1. orthorhombic TiTaW₆ in Amm2: HSE06 calculated VBM–CBM gap 0.00 eV
2. KNaHfF6 in P312: r2SCAN (remark: without LO-TO splitting) highest-frequency Γ mode without LO–TO splitting 583 cm⁻¹
3. Mn4Fe2AlPb in I4/mmm: SevenNet-0 (machine-learned potential) bulk modulus B_0 143 GPa
4. C40 VSi₂ in P6₄22: mBEEF calculated VBM–CBM gap 0.00 eV [measured: band gap 0 eV (a metal, no gap)]